Calculated properties

With a mean-field microkinetic model on optB88-vdW//rev-vdW-DF2 (worse than guessing on published processes), we obtain for thermal ALD of Cu on Cu(111) from [Cu(iPr-amd)]2, then O2, then NH3 (doses: 10 Pa for 2 s then 100 Pa for 10 s then 100 Pa for 10 s, with 5 s purges, iPr-amd: N,N'-diisopropylacetamidinate) (remark: this model missed its lab check; the precursor already loosens a ligand as it lands; the model has no sink for the precursor's carbon, so any that stays limits growth; saturation is unsure, as dense layers rebuild the surface; unlimited, CVD-like growth from an endless supply of gas, with solid C favoured) a net growth per cycle (GPC) of Cu at 400 °C of 55000 atoms/nm².